{"compound": "Be4TeSe3", "space_group": "P-43m", "system": "neutral Se vacancy, 32-atom cell", "method": "HSE06@PBE", "calculated maximum bandgap in the neighbourhood of the Fermi energy [eV]": 1.996, "calculated gap between the highest occupied and lowest unoccupied levels [eV]": 1.996}